Simulation summary

| compound | space group | case | experimental value | theory | remark | result |
|---|---|---|---|---|---|---|
| Pb2LaTaO6 | R-3 | - | - | GGA-PBE | doubtful | reciprocal of the direction-averaged inverse hole effective mass 0.786 m₀ |
| ScNbO4 | P-4m2 | - | - | r²SCAN | - | reciprocal of the direction-averaged inverse hole effective mass 1.408 m₀ |
| ordered PbS0.125Se0.875 | Amm2 | - | - | rev-vdW-DF2 | - | reciprocal of the direction-averaged inverse hole effective mass 0.114 m₀ |
| YTe2I2 | - | free-standing 2D crystal | - | r²SCAN | - | reciprocal of the direction-averaged inverse hole effective mass 3.209 m₀ |
| γ-GaSe | R3m | - | GaSe (phase not stated): hole mass 0.5 m_e (density-of-states, approximate value, p-type, Hall constant) | PBE+D3(BJ) | - | reciprocal of the direction-averaged inverse hole effective mass 0.205 m₀ |
| La2ScAlO6 | P4/mmm | 4 GPa | - | GGA-PBE | - | reciprocal of the direction-averaged inverse hole effective mass 0.760 m₀ |
| ordered In0.25Al0.75N | P3m1 | 8 GPa | - | LDA | - | reciprocal of the direction-averaged inverse hole effective mass 0.760 m₀ |
| cubic strontium stannate | - | - | - | TPSS | doubtful | reciprocal of the direction-averaged inverse hole effective mass 1.000 m₀ |
| ordered SnS0.5Se0.5 | - | free-standing 2D crystal | - | GGA-PBE | - | reciprocal of the direction-averaged inverse hole effective mass 0.327 m₀ |
| LuSc4N5 | I4/m | - | - | r²SCAN | doubtful: the gap is so narrow that the bands may be inverted | reciprocal of the direction-averaged inverse hole effective mass 0.348 m₀ |
| hafnium silicate | I41md | 15 GPa | - | r²SCAN | - | reciprocal of the direction-averaged inverse hole effective mass 1.629 m₀ |
| cerussite (lead carbonate) | - | at the lattice parameters of CaCO3 | - | GGA-PBE | - | reciprocal of the direction-averaged inverse hole effective mass 0.730 m₀ |
| Pb2TiHfO6 | Amm2 | 3 GPa | - | GGA-PBEsol | - | reciprocal of the direction-averaged inverse hole effective mass 0.514 m₀ |
| SnS | - | sheet | - | GLLB-SC | - | reciprocal of the direction-averaged inverse hole effective mass 0.192 m₀ |
| MgZn4S4Se | R3m | ε_biax = +1.5% in the (10-10) plane | - | GGA-PBEsol | - | reciprocal of the direction-averaged inverse hole effective mass 0.397 m₀; ΔE vs. the undeformed cell 3.169 meV per atom; half-trace of the in-plane stress tensor (compression negative) 1.771 GPa |
| lutetium tantalate | P-4m2 | - | - | r²SCAN | - | reciprocal of the direction-averaged inverse hole effective mass 1.470 m₀ |